First-principles data

Q: What does r2SCAN give for tetragonal Co3PaP (space group I4mm)?
A: The average Bader volume of Pa is 18.3 Å^3, the average Bader volume of Co is 11.8 Å^3 and the average Bader volume of P is 13.8 Å^3.

Task: estimate the r2SCAN result for Ir5In7 (space group I4mm).
Answer: real part of the dielectric function at 633 nm -4.2 and Im(ε) at 633 nm 18

Q: What does r2SCAN give for cubic SnRhNiSc (space group F-43m)?
A: The ε″ (interband, 3 eV) is 12 and the ε″ (interband, 5 eV) is 12.

Q: What does r2SCAN+rVV10 give for BaSr2MgCl8 (space group P2/m)?
A: The average Bader volume of Ba is 27.6 Å^3, the average Bader volume of Sr is 19.1 Å^3, the average Bader volume of Mg is 5.7 Å^3 and the average Bader volume of Cl is 35.0 Å^3.